At the PET-OMAD-S (machine-learned potential) level, HfTa3C4 [Pm-3m, cubic] (at 2.5 GPa) shows a lowest q = 0 optical phonon frequency ν_opt (minus sign if imaginary) of 120.7 cm^-1.
At the DFT-PBE level, ScInN2 [P3m1, trigonal] shows a lowest q = 0 optical phonon frequency ν_opt (minus sign if imaginary) of 119.2 cm^-1 and a ⟨ε_∞⟩ of 6.950.
At the PET-MAD-S 1.6 (machine-learned potential) level, orthorhombic TiPd martensite shows a lowest q = 0 optical phonon frequency ν_opt (minus sign if imaginary) of 86.49 cm^-1.
At the DFT-PBEsol level, potassium lutetium sulfide (KLuS2) [R-3m, rhombohedral] (-3% biaxial strain in the (10-10) plane) shows a lowest q = 0 optical phonon frequency ν_opt (minus sign if imaginary) of 111.3 cm^-1, a ⟨ε_∞⟩ of 5.316 and a n_avg (long-wavelength limit, mean over directions) of 2.305.
At the SevenNet-0 (machine-learned potential) level, Ag3Ga [Pm-3m, cubic] shows a lowest q = 0 optical phonon frequency ν_opt (minus sign if imaginary) of 69.82 cm^-1.
According to SevenNet-0 (machine-learned potential), Li2NbSe2 [P-4m2, tetragonal] has a lowest q = 0 optical phonon frequency ν_opt (minus sign if imaginary) of 62.63 cm^-1.
At the DFT-PBEsol level, tetragonal SiS2 [I-42d] shows a lowest q = 0 optical phonon frequency ν_opt (minus sign if imaginary) of 114.9 cm^-1.
At the PET-MAD-S 1.6 (machine-learned potential) level, Cd3SnSe2Te2 [Pmmm, orthorhombic] shows a lowest q = 0 optical phonon frequency ν_opt (minus sign if imaginary) of -50.41 cm^-1.
At the DFT-r2SCAN level, MgCdZnO3 [P3m1] shows a lowest q = 0 optical phonon frequency ν_opt (minus sign if imaginary) of 58.62 cm^-1.
At the GFN1-xTB (tight binding) level, SnSi3 [P3m1, trigonal] (+1.6% uniaxial strain along [11-20], other dimensions held) shows a lowest q = 0 optical phonon frequency ν_opt (minus sign if imaginary) of 56.78 cm^-1.
According to EAM (force field), WMo [Cmmm, orthorhombic] (-1.5% biaxial strain in the (001) plane) has a lowest q = 0 optical phonon frequency ν_opt (minus sign if imaginary) of 144.9 cm^-1.
According to DFT (LDA), ZrPtSi [F-43m, cubic] has a lowest q = 0 optical phonon frequency ν_opt (minus sign if imaginary) of 217.7 cm^-1.
At the DFT-PBE level, CdMgSTe [R3m, rhombohedral] (+2% biaxial strain in the (10-10) plane) shows a lowest q = 0 optical phonon frequency ν_opt (minus sign if imaginary) of 54.57 cm^-1.
According to PBE+D3, gallium nitride (GaN) (+1.5% biaxial strain in the (11-20) plane) has a lowest q = 0 optical phonon frequency ν_opt (minus sign if imaginary) of 125.8 cm^-1.
According to rSCAN, a 2D sheet of germanium selenide (GeSe) has a lowest q = 0 optical phonon frequency ν_opt (minus sign if imaginary) of 189.9 cm^-1.
At the EAM (force field) level, TiMoCoPt [F-43m] (remark: not the ground state) shows a lowest q = 0 optical phonon frequency ν_opt (minus sign if imaginary) of 150.8 cm^-1.
At the SevenNet-0 (machine-learned potential) level, YMn2O4 [C2/c, monoclinic] (remark: not the ground state) shows a lowest q = 0 optical phonon frequency ν_opt (minus sign if imaginary) of 73.30 cm^-1.
At the PET-OMat-S (machine-learned potential) level, Ga2AlP3 [P3m1, trigonal] (on the lattice of Ga2AlAs3) shows a lowest q = 0 optical phonon frequency ν_opt (minus sign if imaginary) of 76.75 cm^-1.
At the SevenNet-0 (machine-learned potential) level, AuAlZr2O6 [Pmm2, orthorhombic] shows a lowest q = 0 optical phonon frequency ν_opt (minus sign if imaginary) of 19.14 cm^-1.
According to MACE-MPA-0 (machine-learned potential), ZrSiC2 [P6_3mc, hexagonal] has a lowest q = 0 optical phonon frequency ν_opt (minus sign if imaginary) of -55.17 cm^-1.
At the MACE-MPA-0 (machine-learned potential) level, Al6PAs3Sb2 [P3m1] shows a lowest q = 0 optical phonon frequency ν_opt (minus sign if imaginary) of 43.79 cm^-1.
At the DFT-PBE level, aluminum nitride (AlN) (-3% uniaxial strain along [11-20]) shows a lowest q = 0 optical phonon frequency ν_opt (minus sign if imaginary) of 227.7 cm^-1 and a ⟨ε_∞⟩ of 4.526. Experimentally, unstrained AlN (P63mc) has an electronic permittivity of 4.6.
At the DFT-PBE level, Ta2VMn [P2/m, monoclinic] shows a lowest q = 0 optical phonon frequency ν_opt (minus sign if imaginary) of 111.6 cm^-1.
At the PET-OMAD-S (machine-learned potential) level, HgGeNAs [P3m1, trigonal] shows a lowest q = 0 optical phonon frequency ν_opt (minus sign if imaginary) of 48.02 cm^-1.
At the SevenNet-l3i5 (machine-learned potential) level, YSiGeNbO8 [I-4m2, tetragonal] shows a lowest q = 0 optical phonon frequency ν_opt (minus sign if imaginary) of 102.3 cm^-1.
According to r²SCAN+rVV10, rhombohedral graphite (carbon) has a lowest q = 0 optical phonon frequency ν_opt (minus sign if imaginary) of 877.3 cm^-1.
According to SevenNet-0 (machine-learned potential), HgGeO3 [C2/m, monoclinic] (remark: doubtful: it relaxed to a cell whose proportions differ from the given one's by over 8%) has a lowest q = 0 optical phonon frequency ν_opt (minus sign if imaginary) of -80.74 cm^-1.
At the PET-MAD-S 1.6 (machine-learned potential) level, sodium niobate (NaNbO3) [R3m, rhombohedral] shows a lowest q = 0 optical phonon frequency ν_opt (minus sign if imaginary) of 94.30 cm^-1.
At the PET-OMAD-S (machine-learned potential) level, GeHf5N8 [F-43m, cubic] shows a lowest q = 0 optical phonon frequency ν_opt (minus sign if imaginary) of 66.88 cm^-1.
At the DFT-PBEsol level, AuScSe2 [P3m1, trigonal] shows a lowest q = 0 optical phonon frequency ν_opt (minus sign if imaginary) of 65.26 cm^-1.
At the DFT-PBEsol level, HfZr [P-6m2, hexagonal] (-1.5% biaxial strain in the (0001) plane) shows a lowest q = 0 optical phonon frequency ν_opt (minus sign if imaginary) of 74.41 cm^-1.
At the MACE-MPA-0 (machine-learned potential) level, ZrGeO4 [P21/c] shows a lowest q = 0 optical phonon frequency ν_opt (minus sign if imaginary) of 61.64 cm^-1.